PBEsol predicts that TaRu₃Ge₂ (P4/mmm, no. 123) has a softest optical mode frequency at q = 0 (negative if unstable) of 85.22 1/cm. WC predicts that GaAlBAs₃ (P3m1, no. 156) has a softest optical mode frequency at q = 0 (negative if unstable) of 56.90 1/cm.